Computed values

- Mn_Mo with adjacent adsorbed H in monolayer 2H-MoTe2 without substrate: r2SCAN+rVV10+SOC (remark: the same atoms are lower as another defect; such values missed their lab check) charge-state transition level (0/+) referenced to the VBM 0.08 eV, charge-state transition level (0/+) under the CBM 0.96 eV, vacuum-aligned ε(+1/0) -4.87 eV, charge-state transition level (−/0) referenced to the VBM 0.64 eV, charge-state transition level (−/0) under the CBM 0.40 eV, vacuum-aligned ε(0/-1) -4.31 eV
- bulk MgCl2 (R-3m), etch reaction MgCl2(s) + 2 CH3COOH(g) → Mg(CH3COO)2(g) + 2 HCl(g): RPBE//r2SCAN+rVV10 (remark: only r2SCAN+rVV10 has a lab check's verdict) ΔE_rxn per atom removed (overall reaction) 1.23 eV
- Nb-doped Ru(0001)/bcc Ta(110) coincidence interface, 1 solute per 0.76 nm², 6:5 surface unit cell match, twist angle 19.5°, Ta strain 0.2% and -1.8%: DFT (PBEsol) (remark: the same calculation in r2SCAN missed its lab check; an idealized interface, with no sites tried inside the Ta; the conductor would break within itself first) change in Griffith work of interfacial separation per solute atom (Rice-Wang, negative if embrittling), solute on the ruthenium fracture surface -0.31 eV
- 4H-SiC, substitutional Tc on the Si site (TcSi), 4H polytype, charge +1, spin 1, on the quasi-cubic site of Si, about C3v symmetry, nucleus: C with 4 Si at 1.87 to 1.89 Å, 4.38 Å from the atom with the most spin, mean of 6 alike: r2SCAN on HSE06 geometries (remark: in a test radical the isotropic part was over 25% off the all-electron value) isotropic HFCC for ¹³C 1.23 MHz, dipolar ¹³C hyperfine coupling constant T (A∥ = a_iso + 2T) 0.39 MHz
- step in which adsorbed MoO2Br2 and adsorbed SiCl3 react to give adsorbed MoO2Br and adsorbed SiBrCl3 on Si-terminated Mo5Si3(110): optB88-vdW//rev-vdW-DF2 (remark: the same calculation in rev-vdW-DF2 missed its lab check; only an estimate, as no saddle converged) energy barrier measured from the isolated adsorbed reactants 1.37 eV
- the gas-phase reaction cyclo[CH2CH2CHCHCHCHCHCH] → cyclo[CH2CHCHCHCHCHCHCH] + H: rev-vdW-DF2//PBE0-D3(BJ) ΔrH(298 K) 232.0 kJ mol⁻¹
- C2H4* dissociation to CH2CH* + H* over Si-terminated HfSi(210) (lattice constants b < c < a): optB88-vdW//rev-vdW-DF2 (remark: the same calculation in rev-vdW-DF2 missed its lab check) forward barrier Ea,fwd, referenced to the adsorbed reactant 0.82 eV, apparent activation energy relative to the gas-phase reactant -0.03 eV
- Si at the Σ11 (332)[1-10] symmetric tilt grain boundary in fcc Al, one solute atom per 1.12 nm²: DFT (r2SCAN) (remark: not checked against measurements) segregation energy to the free surface, referenced to a substitutional solute in bulk Al, most favourable site on either fracture surface (negative favours segregation) -0.48 eV
- the reaction Ni(CH2CHCH2)2* → Ni(CH2CHCH2)(CH2CCH2)* + H* on Ni-terminated δ-Ni2Si(100) (axes b < a < c) precovered with 6.7 CH3 per nm², 1.05 nm² cell: RPBE//rev-vdW-DF2 (remark: the layer rearranges into a higher form than its reference, and a lower one may exist) apparent activation energy relative to the gas-phase reactant 2.17 eV
- GaAlAs2 (space group P-4m2) in which Zn replaces 6.25% of the Al atoms (6.8×10²⁰ cm⁻³), ordered alloy, periodically repeated neutral dopants, lattice constants fixed at the undoped r2SCAN values, no SOC: DFT (r2SCAN) (remark: the same calculation in HSE06 missed its lab check) theoretical bandgap shift of the undoped host with the same number of holes and a uniform compensating background 0.013 eV, increase in the absorption threshold energy on adding the same number of holes to the undoped host in jellium 0.275 eV, hole optical effective mass (undoped host, same hole concentration, jellium background) 0.486 m_0, unscreened plasma energy of the undoped host at the same hole concentration with a jellium background 1.39 eV
- H/Si(001)-(2×1) (fully covered apart from the reacting sites), band of the antisymmetric Si-C stretch of C bonded to four Si (mixed with the rock of SiH3 bonded to C; the higher in wavenumber of 2 such; 2 modes per cell) at the reacting site after the step Si2H6(g) → SiH3* + SiH3* (at the two atoms of one dimer (bare Si and bare C)), in-plane cell area of 2.4 nm²: DFT (PBEsol) (remark: the product may have lower forms) mean internuclear distance r of the bonds taking part in the stretch 1.968 Å
- GaAs, vacancy–C defect pair (VAs–CAs), charge +1, spin 1/2, about Cs symmetry, nucleus: Ga with 3 As at 2.41 Å, 4.27 Å from the atom with the most spin, mean of 2 alike: hybrid DFT (HSE06) (remark: this charge is never the stable one) spin-up minus spin-down electron count in the atom's Voronoi cell 0.123 electrons, Ns↑ − Ns↓ in the atom's PAW sphere 0.003 electrons, PAW-sphere p spin population of the atom 0.046 electrons, d-orbital spin population in the atom's PAW sphere 0.001 electrons